Computed values

compound, case, functional, remark, result
SiH₂F₂ adsorbed on Si-terminated IrSi(011) (axes b < a < c), -, detailed balance with unit sticking on rev-vdW-DF2, "this method missed its lab check on binding energies; some starts fell apart, so it may be short-lived", base-10 logarithm of the desorption rate constant in s⁻¹ at 200 °C 12.7; base-10 logarithm of the desorption rate constant in s⁻¹ at 300 °C 13.0; base-10 logarithm of the desorption rate constant in s⁻¹ at 400 °C 13.2
pre-reactive complex of the abstraction TiBr₄ + CH₃ → TiBr₃ + CH₃Br in the gas phase, doublet, ωB97X-D3(BJ), -, relative entropy at 298 K and 1 bar (vs. separated reactants) -122.0 J/(mol K); additional inter-reactant Ti–C bond distance 2.86 Å; Ti-C Mayer bond order (extra bond between the reactants) 0.25; net charge of the first reactant fragment from Hirshfeld population analysis -0.09 e; net spin population (α − β) on the first reactant moiety 0.20